{"formula": "silicon nitride wet-etch step in which aqueous H3O⁺ breaks the Si-N bond of the model cluster Si(OH)3-NHSiH3 by acid hydrolysis", "case": "1 further explicit water, etchant at 1 mol/L, associative path", "xc": "LC-ωPBE-D3(BJ)/SMD//B3LYP-D4", "remark": "this method missed its lab check; with so few waters the separated reactants lie too high, so the etchant seems too reactive", "Gibbs energy of the reactant complex relative to the separated reactants (25 °C) [kJ/mol]": 9.4, "Gibbs energy of the first transition state relative to the separated reactants (Si-O forms, 25 °C) [kJ/mol]": 19.7, "Gibbs energy of the intermediate relative to the separated reactants (adduct, 25 °C) [kJ/mol]": 11.1, "Gibbs energy of the second transition state relative to the separated reactants (Si-N breaks and H transfer, 25 °C) [kJ/mol]": 26.3, "Gibbs energy of the product complex relative to the separated reactants (25 °C) [kJ/mol]": -48.1}